{"formula": "TiSi3C4", "sg": "P-4m2", "xc": "PET-MAD-S 1.6 (machine-learned potential)", "elastic stiffness c44 [GPa]": 115.6, "Poisson's ratio (Voigt–Reuss–Hill average)": 0.260, "speed of sound (longitudinal, polycrystalline) [km s⁻¹]": 10.19, "polycrystalline shear wave velocity [km s⁻¹]": 5.800, "Debye characteristic temperature from elastic data [K]": 862.7}
{"formula": "Pd₂ReTi₃", "sg": "P4/mmm", "xc": "PET-OMat-S (machine-learned potential)", "elastic stiffness c44 [GPa]": 59.03, "Poisson's ratio (Voigt–Reuss–Hill average)": 0.371, "speed of sound (longitudinal, polycrystalline) [km s⁻¹]": 4.859, "polycrystalline shear wave velocity [km s⁻¹]": 2.197, "Debye characteristic temperature from elastic data [K]": 294.2}
{"formula": "AuInTe2", "sg": "P-4m2", "xc": "DFT (PBEsol)", "elastic stiffness c44 [GPa]": 21.72, "Poisson's ratio (Voigt–Reuss–Hill average)": 0.364, "speed of sound (longitudinal, polycrystalline) [km s⁻¹]": 3.127, "polycrystalline shear wave velocity [km s⁻¹]": 1.445, "Debye characteristic temperature from elastic data [K]": 151.6}
{"formula": "CaSrNH", "sg": "R3m", "xc": "PET-OMAD-S (machine-learned potential)", "elastic stiffness c44 [GPa]": 64.95, "Poisson's ratio (Voigt–Reuss–Hill average)": 0.080, "speed of sound (longitudinal, polycrystalline) [km s⁻¹]": 5.949, "polycrystalline shear wave velocity [km s⁻¹]": 4.019, "Debye characteristic temperature from elastic data [K]": 505.2}
{"formula": "WCdCa₂O₆", "sg": "R3", "xc": "PET-OMat-S (machine-learned potential)", "elastic stiffness c44 [GPa]": 36.24, "Poisson's ratio (Voigt–Reuss–Hill average)": 0.331, "speed of sound (longitudinal, polycrystalline) [km s⁻¹]": 5.299, "polycrystalline shear wave velocity [km s⁻¹]": 2.661, "Debye characteristic temperature from elastic data [K]": 370.9}
{"formula": "CuAgPt", "sg": "I4mm", "xc": "PET-OMAD-S (machine-learned potential)", "elastic stiffness c44 [GPa]": 75.73, "Poisson's ratio (Voigt–Reuss–Hill average)": 0.357, "speed of sound (longitudinal, polycrystalline) [km s⁻¹]": 4.095, "polycrystalline shear wave velocity [km s⁻¹]": 1.932, "Debye characteristic temperature from elastic data [K]": 266.8}
{"formula": "Be2CdPbSe4", "sg": "I-4", "xc": "PET-OMat-S (machine-learned potential)", "elastic stiffness c44 [GPa]": 16.73, "Poisson's ratio (Voigt–Reuss–Hill average)": 0.432, "speed of sound (longitudinal, polycrystalline) [km s⁻¹]": 3.219, "polycrystalline shear wave velocity [km s⁻¹]": 1.116, "Debye characteristic temperature from elastic data [K]": 130.3}
{"formula": "Ga₂Cd₂S₅", "sg": "P-3m1", "xc": "PET-OMAD-S+D3(BJ) (machine-learned potential)", "elastic stiffness c44 [GPa]": 17.46, "Poisson's ratio (Voigt–Reuss–Hill average)": 0.318}
{"formula": "MoCo4", "sg": "I4/m", "xc": "MACE-MPA-0 (machine-learned potential)", "elastic stiffness c44 [GPa]": 149.5, "Poisson's ratio (Voigt–Reuss–Hill average)": 0.276, "speed of sound (longitudinal, polycrystalline) [km s⁻¹]": 6.312, "polycrystalline shear wave velocity [km s⁻¹]": 3.513, "Debye characteristic temperature from elastic data [K]": 516.3}
{"formula": "ordered Mg₀.₆Zn₀.₄O", "sg": "R-3m", "xc": "PET-OMat-S (machine-learned potential)", "elastic stiffness c44 [GPa]": 65.41, "Poisson's ratio (Voigt–Reuss–Hill average)": 0.274, "speed of sound (longitudinal, polycrystalline) [km s⁻¹]": 7.393, "polycrystalline shear wave velocity [km s⁻¹]": 4.127, "Debye characteristic temperature from elastic data [K]": 637.6}
{"formula": "InNi₂Au", "sg": "I-4m2", "xc": "PET-OMat-S (machine-learned potential)", "elastic stiffness c44 [GPa]": 34.98, "Poisson's ratio (Voigt–Reuss–Hill average)": 0.406}
{"formula": "KInO2", "sg": "P-3m1", "xc": "SevenNet-0 (machine-learned potential)", "elastic stiffness c44 [GPa]": 19.76, "Poisson's ratio (Voigt–Reuss–Hill average)": 0.307, "speed of sound (longitudinal, polycrystalline) [km s⁻¹]": 5.138, "polycrystalline shear wave velocity [km s⁻¹]": 2.713, "Debye characteristic temperature from elastic data [K]": 364.7}
{"formula": "Al₄Ni₅Si", "sg": "P4/mmm", "xc": "SevenNet-0 (machine-learned potential)", "elastic stiffness c44 [GPa]": 69.74, "Poisson's ratio (Voigt–Reuss–Hill average)": 0.414}
{"formula": "Y3PdIn2Al3", "sg": "P-62m", "xc": "SevenNet-l3i5 (machine-learned potential)", "elastic stiffness c44 [GPa]": 36.29, "Poisson's ratio (Voigt–Reuss–Hill average)": 0.330, "speed of sound (longitudinal, polycrystalline) [km s⁻¹]": 4.398, "polycrystalline shear wave velocity [km s⁻¹]": 2.216, "Debye characteristic temperature from elastic data [K]": 263.8}
{"formula": "Ag₂SrP₂", "sg": "I4/mmm", "xc": "SevenNet-0 (machine-learned potential)", "remark": "doubtful: the cell is unstable against strain in DFT", "elastic stiffness c44 [GPa]": 13.31, "Poisson's ratio (Voigt–Reuss–Hill average)": 0.374, "speed of sound (longitudinal, polycrystalline) [km s⁻¹]": 3.846, "polycrystalline shear wave velocity [km s⁻¹]": 1.726, "Debye characteristic temperature from elastic data [K]": 212.4}
{"formula": "Al4PAs3", "sg": "P-4m2", "xc": "GFN1-xTB (tight binding)", "elastic stiffness c44 [GPa]": 40.28, "Poisson's ratio (Voigt–Reuss–Hill average)": 0.309, "Vickers hardness HV from an empirical formula [GPa]": 4.544, "speed of sound (longitudinal, polycrystalline) [km s⁻¹]": 5.574, "polycrystalline shear wave velocity [km s⁻¹]": 2.932, "Debye characteristic temperature from elastic data [K]": 350.7}
{"formula": "SnSc₂ZnN₄", "sg": "I-4", "xc": "MACE-MPA-0 (machine-learned potential)", "elastic stiffness c44 [GPa]": 57.57, "Poisson's ratio (Voigt–Reuss–Hill average)": 0.350, "speed of sound (longitudinal, polycrystalline) [km s⁻¹]": 6.143, "polycrystalline shear wave velocity [km s⁻¹]": 2.948, "Debye characteristic temperature from elastic data [K]": 406.5}
{"formula": "VTaC", "sg": "P31m", "xc": "SevenNet-0 (machine-learned potential)", "elastic stiffness c44 [GPa]": 70.18, "Poisson's ratio (Voigt–Reuss–Hill average)": 0.377, "speed of sound (longitudinal, polycrystalline) [km s⁻¹]": 5.435, "polycrystalline shear wave velocity [km s⁻¹]": 2.414, "Debye characteristic temperature from elastic data [K]": 347.5}
{"formula": "Co₈Cr", "sg": "I4/mmm", "xc": "PET-OMat-S (machine-learned potential)", "elastic stiffness c44 [GPa]": 151.3, "Poisson's ratio (Voigt–Reuss–Hill average)": 0.223, "speed of sound (longitudinal, polycrystalline) [km s⁻¹]": 5.799, "polycrystalline shear wave velocity [km s⁻¹]": 3.462, "Debye characteristic temperature from elastic data [K]": 514.7}
{"formula": "MoTiSi", "sg": "P-62m", "xc": "DFT (PBEsol)", "elastic stiffness c44 [GPa]": 90.29, "Poisson's ratio (Voigt–Reuss–Hill average)": 0.311, "speed of sound (longitudinal, polycrystalline) [km s⁻¹]": 6.950, "polycrystalline shear wave velocity [km s⁻¹]": 3.639, "Debye characteristic temperature from elastic data [K]": 494.4}
{"formula": "Mg₂Cs₂Si₂O₇", "sg": "P-31m", "xc": "PET-OMAD-S (machine-learned potential)", "elastic stiffness c44 [GPa]": 51.71, "Poisson's ratio (Voigt–Reuss–Hill average)": 0.270, "speed of sound (longitudinal, polycrystalline) [km s⁻¹]": 6.212, "polycrystalline shear wave velocity [km s⁻¹]": 3.487, "Debye characteristic temperature from elastic data [K]": 494.6}
{"formula": "Mg5S4Te", "sg": "I-4", "xc": "SevenNet-l3i5 (machine-learned potential)", "elastic stiffness c44 [GPa]": 24.66, "highest Γ-point phonon frequency of the simulation cell [cm⁻¹]": 328.1, "Poisson's ratio (Voigt–Reuss–Hill average)": 0.338, "speed of sound (longitudinal, polycrystalline) [km s⁻¹]": 5.417, "polycrystalline shear wave velocity [km s⁻¹]": 2.682, "Debye characteristic temperature from elastic data [K]": 306.8}
{"formula": "RhPt₅", "sg": "P4/mmm", "xc": "PET-OMat-S (machine-learned potential)", "elastic stiffness c44 [GPa]": 82.86, "Poisson's ratio (Voigt–Reuss–Hill average)": 0.379, "speed of sound (longitudinal, polycrystalline) [km s⁻¹]": 4.073, "polycrystalline shear wave velocity [km s⁻¹]": 1.799, "Debye characteristic temperature from elastic data [K]": 243.2}
{"formula": "MgFrI₃", "sg": "P6₃/mmc", "xc": "PET-MAD-S 1.6+D3(BJ) (machine-learned potential)", "elastic stiffness c44 [GPa]": 3.44, "Poisson's ratio (Voigt–Reuss–Hill average)": 0.287}
{"formula": "AgZnCaSi₂", "sg": "I-4m2", "xc": "PET-OMAD-S (machine-learned potential)", "elastic stiffness c44 [GPa]": 53.67, "Poisson's ratio (Voigt–Reuss–Hill average)": 0.260, "speed of sound (longitudinal, polycrystalline) [km s⁻¹]": 5.346, "polycrystalline shear wave velocity [km s⁻¹]": 3.044, "Debye characteristic temperature from elastic data [K]": 384.6}
{"formula": "CuHg2GaTe4", "sg": "I-42m", "xc": "DFT-LDA", "elastic stiffness c44 [GPa]": 27.72, "Poisson's ratio (Voigt–Reuss–Hill average)": 0.332, "speed of sound (longitudinal, polycrystalline) [km s⁻¹]": 3.305, "polycrystalline shear wave velocity [km s⁻¹]": 1.656, "Debye characteristic temperature from elastic data [K]": 178.0}
{"formula": "Au9InSb2", "sg": "P-3m1", "xc": "MACE-MPA-0 (machine-learned potential)", "elastic stiffness c44 [GPa]": 8.11, "Poisson's ratio (Voigt–Reuss–Hill average)": 0.482, "speed of sound (longitudinal, polycrystalline) [km s⁻¹]": 2.679, "polycrystalline shear wave velocity [km s⁻¹]": 0.501, "Debye characteristic temperature from elastic data [K]": 63.16}
{"formula": "TlSr₂IO₆", "sg": "R3", "xc": "MACE-MPA-0 (machine-learned potential)", "elastic stiffness c44 [GPa]": 25.29, "Poisson's ratio (Voigt–Reuss–Hill average)": 0.345, "speed of sound (longitudinal, polycrystalline) [km s⁻¹]": 4.280, "polycrystalline shear wave velocity [km s⁻¹]": 2.082, "Debye characteristic temperature from elastic data [K]": 266.1}
{"formula": "Tl₃CuAs₂Se₂", "sg": "P-4m2", "xc": "DFT (PBEsol)", "elastic stiffness c44 [GPa]": 25.00, "Poisson's ratio (Voigt–Reuss–Hill average)": 0.339, "speed of sound (longitudinal, polycrystalline) [km s⁻¹]": 3.183, "polycrystalline shear wave velocity [km s⁻¹]": 1.572, "Debye characteristic temperature from elastic data [K]": 173.7}
{"formula": "IrIn2", "sg": "Fm-3m", "xc": "optB88-vdW", "elastic stiffness c44 [GPa]": 27.02, "Poisson's ratio (Voigt–Reuss–Hill average)": 0.382, "speed of sound (longitudinal, polycrystalline) [km s⁻¹]": 3.671, "polycrystalline shear wave velocity [km s⁻¹]": 1.607, "Debye characteristic temperature from elastic data [K]": 191.6}
{"formula": "Ag₂CaSe₂", "sg": "P-3m1", "xc": "PET-OMAD-S (machine-learned potential)", "elastic stiffness c44 [GPa]": 21.48, "Poisson's ratio (Voigt–Reuss–Hill average)": 0.336, "speed of sound (longitudinal, polycrystalline) [km s⁻¹]": 3.697, "polycrystalline shear wave velocity [km s⁻¹]": 1.840, "Debye characteristic temperature from elastic data [K]": 218.7}
{"formula": "SnNi₆Hf", "sg": "P4/mmm", "xc": "PET-OMat-S (machine-learned potential)", "elastic stiffness c44 [GPa]": 107.5, "Poisson's ratio (Voigt–Reuss–Hill average)": 0.293, "speed of sound (longitudinal, polycrystalline) [km s⁻¹]": 5.290, "polycrystalline shear wave velocity [km s⁻¹]": 2.860, "Debye characteristic temperature from elastic data [K]": 405.4}